First-principles data

transition-state theory on RPBE//r2SCAN+rVV10 gives the reaction O-AlEt2* + H2O + H2O → O-AlEt(OH)* + C2H6 + H2O (co-reactant's ligand exchange; following O-H* + AlEt3 → O-AlEt2* + C2H6; the grafted Al is bonded to one O and one OH of the surface) on α-cristobalite SiO2(101) with 4.9 single silanols per nm² (1.63 nm² cell) (remark: r2SCAN+rVV10 missed its lab check on barriers) a log10 of the surface reaction rate constant in s⁻¹, starting from the adsorbed state, at 100 °C of 4.3, a log10 of the surface reaction rate constant in s⁻¹, starting from the adsorbed state, at 200 °C of 5.9, a log10 of the surface reaction rate constant in s⁻¹, starting from the adsorbed state, at 300 °C of 7.0 and a log10 of the surface reaction rate constant in s⁻¹, starting from the adsorbed state, at 400 °C of 7.7.

transition-state theory on rev-vdW-DF2//r2SCAN+rVV10 gives tricarbonyl(1,3-cyclohexadiene)ruthenium adsorbed on a full inhibitor layer of acetic acid (bound by AcOH → C2H3O2* + ½ H2; 7.6 per nm²) on Ru(0001) (clean surface) (at a gas pressure of 10 Pa, in a 1.57 nm² simulation cell) (remark: not checked against measurements; with estimated vibrations) a log10 of the equilibrium fractional coverage of the molecular (non-dissociated) precursor state at 250 °C, ignoring its reactions of -11.3.